single Mg adatom at an A-type step on Mg(0001); transition-state theory on PBEsol with r2SCAN+rVV10's prefactor (remark: the same calculation in r2SCAN+rVV10 missed its lab check on barriers); rate per path of descending the step by a hop (25 °C): 1.4e+10 s⁻¹; rate per path of descending the step by a hop (100 °C): 4.3e+10 s⁻¹; rate per path of descending the step by a hop (250 °C): 1.6e+11 s⁻¹
Al/Ta(110), single adatom at a close-packed step; transition-state theory on r2SCAN+rVV10 with PBEsol's prefactor (remark: this method missed its lab check on barriers; the program warned about an electronic state; the slab's magnetism may be an artefact); rate per path of descending the step by a hop (25 °C): 3.9e-05 s⁻¹; rate per path of descending the step by a hop (100 °C): 0.11 s⁻¹; rate per path of descending the step by a hop (250 °C): 900 s⁻¹; rate per path of descending the step by a hop (400 °C): 130000 s⁻¹
isolated Co adatom on Ir(111) at an A step (square microfacet); transition-state theory on PBEsol with r2SCAN+rVV10's prefactor (remark: the same calculation in r2SCAN+rVV10 missed its lab check on barriers); rate per path of descending the step by a hop (25 °C): 58000 s⁻¹; rate per path of descending the step by a hop (100 °C): 2e+06 s⁻¹; rate per path of descending the step by a hop (250 °C): 1.1e+08 s⁻¹; rate per path of descending the step by a hop (400 °C): 1e+09 s⁻¹
a single Pd adatom at a B step (with a triangular microfacet) of Zn(0001); transition-state theory on PBEsol with r2SCAN+rVV10's prefactor (remark: the same calculation in r2SCAN+rVV10 missed its lab check on barriers; the adatom is metastable, as it's lower once it enters or rearranges the surface); rate per path of descending the step by a hop (25 °C): 18000 s⁻¹; rate per path of descending the step by a hop (100 °C): 730000 s⁻¹; rate per path of descending the step by a hop (250 °C): 4.9e+07 s⁻¹; rate per path of descending the step by a hop (400 °C): 5.1e+08 s⁻¹